Computed values

reaction MoH2Cp2* → MoH2(cyclo[CCHCHCHCH])(Cp)* + H* on Mo(321) precovered with 10.8 NH per nm², slab cell with a surface area of 1.67 nm²; harmonic transition-state theory on rev-vdW-DF2 (remark: this method missed its lab check on clean surfaces' barriers; may be too fast, as any rise to the separated fragments isn't counted); log10 of the unblocked reaction probability per gas-surface encounter at 300 °C (no blocking by the layer): -7.1
the reaction N2H4* → 2 NH2* on Ru(0001) precovered with 2.9 PF3 per nm², 1.02 nm² cell; harmonic transition-state theory on optB88-vdW//rev-vdW-DF2 (remark: the same calculation in rev-vdW-DF2 missed its lab check on clean surfaces' barriers; any barrier to entering the layer is left out); log10 of the unblocked reaction probability per gas-surface encounter at 300 °C (no blocking by the layer): 0.0
RhCl(PF3)2(a) → RhCl(PF3)(a) + PF3(a) on Rh(111) precovered with 6.4 × 10¹⁴ CH3/cm², slab cell with a surface area of 1.57 nm²; harmonic transition-state theory on RPBE//rev-vdW-DF2 (remark: the barrier may be too high, as the path starts above the reactants' lowest state; any barrier to entering the layer is left out; may be too fast, as any rise to the separated fragments isn't counted); log10 of the unblocked reaction probability per gas-surface encounter at 300 °C (no blocking by the layer): -10.4